Calculated properties

According to PBEsol on rescaled r2SCAN geometries, interstitial F in VN (vanadium nitride) (space group P6̄m2, No. 187) (in equilibrium with HF and H₂ at 1 bar each, compound phases excluded) (remark: not checked against measurements) has a log₁₀ c_eq (dissolved F atoms per host atom, T = 100 °C) of -75.5, a log₁₀ c_eq (dissolved F atoms per host atom, T = 400 °C) of -44.4 and a log₁₀ c_eq (dissolved F atoms per host atom, T = 800 °C) of -29.9.
According to PBEsol on rescaled r2SCAN geometries, interstitial F in Ta₄N₅ (space group I4/m, No. 87) (in equilibrium with HF and H₂ at 1 bar each, compound phases excluded) (remark: not checked against measurements) has a log₁₀ c_eq (dissolved F atoms per host atom, T = 100 °C) of -49.9, a log₁₀ c_eq (dissolved F atoms per host atom, T = 400 °C) of -29.8 and a log₁₀ c_eq (dissolved F atoms per host atom, T = 800 °C) of -20.4.